{"compound": "Rh2SiV", "space_group": "Cmcm, No. 63", "method": "DFT-r2SCAN", "ΔHf [eV atom⁻¹]": -0.7}
{"compound": "SnTe5Y6", "space_group": "C2/m, No. 12", "method": "r2SCAN+rVV10", "ΔHf [eV atom⁻¹]": -1.5}
{"compound": "Al3Au4GeSr2", "space_group": "P-4m2, No. 115", "method": "DFT-r2SCAN", "ΔHf [eV atom⁻¹]": -0.6}
{"compound": "Ag2Al6F34Sr7", "space_group": "C2/m, No. 12", "method": "DFT-r2SCAN", "ΔHf [eV atom⁻¹]": -3.8}
{"compound": "CaFe2AsP", "space_group": "I4mm", "method": "DFT-r2SCAN", "ΔHf [eV atom⁻¹]": -0.7}
{"compound": "AsLa2N", "space_group": "P4/nmm, No. 129", "method": "DFT-r2SCAN", "ΔHf [eV atom⁻¹]": -1.6}
{"compound": "Fe2Co2Pt3", "space_group": "Cmmm", "method": "DFT-r2SCAN", "ΔHf [eV atom⁻¹]": -0.2}
{"compound": "Mg2RhZn", "space_group": "Pm", "method": "DFT-r2SCAN", "ΔHf [eV atom⁻¹]": -0.4}